Computed values

When P substituting for S in Sn3Ge2S2Se8 (P-3m1) (1 in 6) is calculated with r2SCAN+D3(BJ), the average DOS within approximately ±0.4 eV of the Fermi level is 0.312 states/eV per atom. When AuCaBa₂ (No. 160) is calculated with PET-MAD-S 1.6 (machine-learned potential), the K0 is 13 GPa.